Calculated properties

optB86b-vdW on r2SCAN geometries gives Os at the Nb position in N3 Nb4 [No. 139] (most favorable crystallographically distinct site, rich conditions limited only by the pure elements or spontaneous vacancies, no other intermetallics or compounds included) (remark: not checked against measurements) a solution energy (Nb-rich, Os from bulk Os) of 2.90 eV and a solution energy (N-rich, Os from bulk Os) of 0.89 eV.
DFT (r2SCAN) gives Sc at an interstitial site in tungsten mononitride (WN) [No. 221] (remark: not checked against measurements) a solution energy (against bulk Sc) of -2.51 eV.
PBEsol on r2SCAN geometries gives Ru at the Si position in trimolybdenum silicide (Mo₃Si) [No. 223] (remark: not checked against measurements) a solution energy (against bulk Ru and bulk Si) of 1.96 eV.
optB86b-vdW on r2SCAN geometries gives Hf on Si's site in NiSi2 [Fm-3m] (rich limits set by the pure elements or spontaneous vacancies, ignoring other compounds) (remark: not checked against measurements) a solution energy (Ni-rich, Hf from bulk Hf) of -0.44 eV and a solution energy (Si-rich, Hf from bulk Hf) of 0.05 eV.